formula & space group & case & method & remark & result \\
\hline
alpha-Sb$_2$Te$_3$ & - & antimony-site tungsten, dopant-favourable growth limit, (Δμ_W, Δμ_Sb) = (0, -0.08) eV with respect to the elements & r²SCAN+rVV10 with HSE06 band edges & an unsure finite-size correction; a lower state may be missing; the defect may not keep this charge in a larger cell; not checked against measurements & formation energy at the VBM for charge state -1 2.43 eV \\
polar Pca2₁ Hf$_{0.5}$Zr$_{0.5}$O$_2$ with cation-site fractions of 12.5% Al and 12.5% Nb & - & unstressed, one Hf$_{12}$Zr$_{12}$Al$_4$Nb$_4$O$_{64}$ special quasi-random structure, single-domain, long axis labelled 1, positive 3 along the polarization relative to the fluorite parent phase & LDA & not checked against measurements & piezoelectric stress coefficient e$_{31}$ -2.20 C m⁻²; piezoelectric stress coefficient e$_{32}$ -1.61 C m⁻²; piezoelectric stress coefficient e$_{15}$ -0.27 C m⁻²; piezoelectric stress coefficient e$_{24}$ 1.08 C m⁻² \\
monoclinic ZrO2 & P21/c & vacancy of O next to a vacancy of Zr, charge -1, spin 1/2, on the O site with 3 Zr at a mean 2.09 Å, about C1 symmetry, nucleus: O with 4 Zr at 2.16 to 2.29 Å, 2.76 Å from the atom with the most spin & HSE06 & this charge is never the stable one & PAW-sphere p spin population of the atom 0.016 electrons \\
a-HfO$_2$ slab with 6.7 surface OH per nm² & - & reaction Hf(NMe2)4 → HfC8H24N4(H)* (in which the surface's O-H bond parts, with what it took from the surface in brackets; Hf(NMe2)4 = tetrakis(dimethylamido)hafnium) at a full inhibitor layer of trimethoxy(propyl)silane (bound by Si(nPr)(OMe)3 + H* → SiC5H13O2* + CH4O; 2.5 per nm²), less one molecule per cell,, 1.19 nm² supercell, gas pressure 10 Pa & transition-state theory on rev-vdW-DF2//r²SCAN+rVV10 & not checked against measurements; one patch of a glass that a learned potential made; with estimated vibrations & log10 k$_{fwd}$ (k$_{fwd}$ in s⁻¹, adsorbed reactant) at 250 °C 4.3 \\